Calculated properties

| formula | symmetry | lab value | method | remark | formation energy from the elements [eV/atom] |
|---|---|---|---|---|---|
| ScInAl2O6 | R3, no. 146 | - | TPSS | doubtful: it includes the strain energy of another functional's geometry | -2.84 |
| Zn6SeSTe4 | C222, no. 21 | - | MS2 | doubtful: it includes the strain energy of another functional's geometry | -0.48 |
| Y4AlN5 | R-3m, no. 166 | - | PET-MAD-S 1.6 (machine-learned potential) | - | -1.76 |
| monoclinic ZrO2 | - | formation enthalpy -1094.8 kJ/mol (monoclinic, 298 K) | PW91 | doubtful: it includes the strain energy of another functional's geometry | -3.45 |
| LiInO2 | P-6m2, no. 187 | - | MACE-MPA-0 (machine-learned potential) | - | -1.80 |
| Pb3HfZr2O9 | Cmmm, no. 65 | - | GGA-PBEsol | - | -2.51 |
| SiGe9 | Imm2 | - | LDA | - | 0.00 |
| Ge2S3Se | P3m1, no. 156 | - | PBE+D3(BJ) | - | -0.28 |